Computed values

compound, symmetry, functional, result
Sb₂F₁₃, P-1, HSE06 hybrid DFT, sizes of the largest moments within atomic spheres (F) 0.13 μB
Na₂Tl₃OsO₆, C2/m, HSE06 hybrid DFT, sizes of the largest moments within atomic spheres (Os) 0.44 μB